{"compound": "Co2LaAsN", "space_group": "Cmcm, No. 63", "method": "MACE-MPA-0 (machine-learned potential)", "atomic volume [A^3/atom]": 14.2}
{"compound": "W2B3(100)", "space_group": "Imm2, No. 44", "system": "film thickness 4.5 Å", "method": "PBEsol", "theoretical bandgap [eV]": 0.00}
{"compound": "ZnAg2SiTe4", "space_group": "I-4, No. 82", "method": "PET-OMat-S (machine-learned potential)", "bulk modulus B [GPa]": 41}
{"compound": "In4Rh3La", "space_group": "Im-3m, No. 229", "method": "BEEF-vdW", "remark": "doubtful: the cell and its end members may not have kept one structure", "ΔH_mix relative to RhIn (Pm-3m) and LaIn (Pm-3m) [meV atom⁻¹]": 461.5}
{"compound": "TiCoInSe3", "space_group": "P21/m, No. 11", "method": "AM05", "density of states N(E) averaged over approximately EF ± 0.4 eV [states/eV per atom]": 0.545, "electron spin polarization in an energy window around EF [%]": -22.57, "maximum atom-resolved spin moment [Bohr magnetons]": 0.934}
{"compound": "TlHgKTe", "space_group": "F-43m, No. 216", "system": "substitutional Bi on the Te site (Bi_{Te}), 1/8 substitution", "method": "r2SCANh", "net spin magnetic moment per cell [Bohr magnetons]": 1, "maximum atom-resolved spin moment [Bohr magnetons]": 0.260}
{"compound": "Pb7S3Se3Te", "space_group": "Cm", "system": "Na substituting for Pb (site 2 of 7), 1 in 21", "method": "HSE06", "theoretical largest Eg near the Fermi energy [eV]": 0.904, "theoretical highest occupied to lowest unoccupied eigenvalue gap [eV]": 0.000}
{"compound": "Al5NiLa3", "space_group": "P31m, No. 157", "method": "r2SCAN+rVV10+SOC", "density of states N(E) averaged over approximately EF ± 0.4 eV [states/eV per atom]": 0.607}
{"compound": "Ir5TiSc4(110)", "space_group": "P4/mmm, No. 123", "system": "film thickness 6.5 Å", "method": "r²SCAN", "theoretical bandgap [eV]": 0.00}
{"compound": "ordered CoGa0.25Al0.75", "space_group": "Pmmm, No. 47", "system": "substitutional Ge on the Al site (Ge_{Al}) (site 2 of 2), 1/12 substitution", "method": "rev-vdW-DF2", "remark": "doubtful: it includes the strain energy of another functional's geometry", "ΔE_sub [eV]": 1.06}
{"compound": "Ba2GeBi5", "space_group": "I4mm, No. 107", "system": "neutral vacancy on the Bi sublattice (V_{Bi}) (5-fold site), 32-atom supercell", "method": "HSE06", "density of states N(E) averaged over approximately EF ± 0.4 eV [states/eV per atom]": 0.390}
{"compound": "NaLiNb2Se4", "space_group": "P-3m1", "method": "r²SCAN", "a-axis lattice constant [Å]": 3.543, "unit-cell edge length c [Å]": 14.17}